DFT results

At the GGA-PBEsol level, a single Ru adatom at an A step (with a square microfacet), with Sb in every third site of its edge, of Ru(0001) (remark: the same calculation in r2SCAN+rVV10 missed its lab check on barriers; the adatom is metastable, as it's lower once it enters or rearranges the surface; functionals disagree on its spin; the added element's arrangement is assumed) shows an activation energy for adatom hopping on the upper terrace of 0.750 eV, a diffusion barrier for hopping along the lower step edge of 1.664 eV, a hopping barrier for interlayer transport down the step, measured from the upper-edge site of 1.055 eV, an excess energy of the hop-down transition state over the terrace-hop transition state of 0.611 eV, an energy barrier for an adatom at the upper step edge to descend by exchange with a step-edge atom of 0.374 eV and an E$_{ES}$ (exchange), descent saddle relative to terrace saddle of -0.070 eV. At the GGA-PBEsol level, one adsorbed Cu atom at an A-type step (square microfacet) of Cu(111) with an alternating Cu–Bi step edge (remark: the same calculation in r2SCAN+rVV10 missed its lab check on barriers; the adatom is metastable, as it's lower once it enters or rearranges the surface; the added element's arrangement is assumed) shows an activation energy for adatom hopping on the upper terrace of 0.071 eV, a diffusion barrier for hopping along the lower step edge of 0.262 eV, a hopping barrier for interlayer transport down the step, measured from the upper-edge site of 0.861 eV, an excess energy of the hop-down transition state over the terrace-hop transition state of 0.789 eV, an energy barrier for an adatom at the upper step edge to descend by exchange with a step-edge atom of 0.407 eV and an E$_{ES}$ (exchange), descent saddle relative to terrace saddle of 0.336 eV. At the GGA-PBEsol level, one adsorbed Ir atom at a B-type step (triangular microfacet) of Ir(111) with an alternating Ir–Ge step edge (remark: the same calculation in r2SCAN+rVV10 missed its lab check on barriers; the adatom is metastable, as it's lower once it enters or rearranges the surface; the added element's arrangement is assumed) shows an activation energy for adatom hopping on the upper terrace of 0.349 eV, a diffusion barrier for hopping along the lower step edge of 0.988 eV, a hopping barrier for interlayer transport down the step, measured from the upper-edge site of 0.731 eV, an excess energy of the hop-down transition state over the terrace-hop transition state of 0.016 eV, an energy barrier for an adatom at the upper step edge to descend by exchange with a step-edge atom of 0.126 eV and an E$_{ES}$ (exchange), descent saddle relative to terrace saddle of -0.590 eV. At the r2SCAN+rVV10 level, a single Ru adatom at an A step (with a square microfacet) of Rh(111) (remark: this method missed its lab check on barriers; functionals disagree on its spin; the slab's magnetism may be an artefact) shows an activation energy for adatom hopping on the upper terrace of 0.181 eV, a diffusion barrier for hopping along the lower step edge of 0.675 eV, a hopping barrier for interlayer transport down the step, measured from the upper-edge site of 0.605 eV, an excess energy of the hop-down transition state over the terrace-hop transition state of 0.543 eV, an energy barrier for an adatom at the upper step edge to descend by exchange with a step-edge atom of 0.237 eV and an E$_{ES}$ (exchange), descent saddle relative to terrace saddle of 0.175 eV.